r²SCAN run on MIM capacitor stack with an amorphous Al2O3 dielectric and W(110) electrodes, interface 2 (remark: one small model of the interface) finished: interfacial W–Al bond density between electrode and oxide = 8.8 per nm², ⟨d(W-Al)⟩ for bonds from the electrode to the oxide = 2.79 angstrom, interfacial W–O bond density between electrode and oxide = 13.2 per nm², ⟨d(W-O)⟩ for bonds from the electrode to the oxide = 2.18 angstrom